Calculated properties

HoCuPb (P63mc, hexagonal); GGA-PBEsol; V/N 22.0 A^3/atom
MgLu2TiO6 (P21/c), (010) surface, 11.1 Å film; GGA-PBEsol; EA 3.03 eV